Within hybrid DFT (HSE06), the Cu<sub>2</sub>NiIr (110) surface (space group P4mm) (7.4 Å film) is found to have a WF of 4.76 eV.
Within DFT (r2SCAN), LaBiRu2O6 (space group R3) is found to have a cell parameter a of 5.715 Å and a unit cell dimension c of 13.09 Å.
the V<sub>2</sub>Se<sub>3</sub> (010) surface (space group Cm) (5.2 Å film) was studied in PBEsol+DMFT, where its maximum dynamically screened moment of a d shell in the paramagnetic state equals 1.879 μ_B and its maximum short-time (τ = 0) d-shell moment equals 2.434 μ_B.
Within r2SCAN+rVV10+SOC, Cl substituting for S (site 2 of 3) in W2S3Se (space group P1) (1 in 18) is found to have a computed maximum gap around the Fermi energy of 0.918 eV and a computed occupied-unoccupied gap of 0.000 eV.
the HgCd<sub>3</sub>S<sub>2</sub>Te<sub>2</sub> (11-20) surface (space group P3m1) (10.9 Å film) was studied in BEEF-vdW, where its electron affinity (EA) equals 4.45 eV.
I substituting for Te (6-fold site) in Nb3Te4 (space group P63/m) (1 in 16) was studied in BEEF-vdW, where its N(E) within ~0.4 eV of E<sub>F</sub> equals 0.453 states/eV per atom.
Within DFT (r2SCAN), Al<sub>2</sub>AgNaSe<sub>4</sub> (space group I-4) is found to have a formation energy per atom of -0.97 eV/atom.
CrBa<sub>2</sub>O<sub>3</sub>F (space group P4/nmm) was studied in DFT (PBEsol) (remark: doubtful), where its average electron effective mass equals 0.53 m0.
A sheet of ZnTe (zinc telluride) (space group R-3m) (1 layer) was studied in rSCAN, where its harmonic average of the effective mass of holes over crystal directions equals 0.243 m0.
Within HSEsol, the BeK<sub>2</sub>O<sub>2</sub> (010) surface (space group P2<sub>1</sub>/c) (8.6 Å film) is found to have a computed E<sub>g</sub>^dir of 3.352 eV.
AlLu<sub>2</sub>YN (space group P4/mmm) was studied in hybrid DFT (HSE06), where its N(E) within ~0.4 eV of E<sub>F</sub> equals 0.342 states/eV per atom.
A chlorine-on-nitrogen substitution (site 2 of 2) in Al<sub>8</sub>C<sub>3</sub>N<sub>4</sub> (space group R-3m) (1 in 12) was studied in DFT (PBEsol), where its ΔE<sub>sub</sub> equals 4.81 eV.